compound & theory & C-O distance in the transition state (breaking bond) [Å] & magnitude of the transition state's imaginary frequency (rigid slab) [cm-1] & net Bader charge on the adsorbate in the transition state [e] & zero-point correction to the forward barrier [eV] \\
\hline
the reaction CO* → C* + O* on Si-terminated TaSi2(10-12) & rev-vdW-DF2 & 1.74 & 444 & -2.40 & -0.06 \\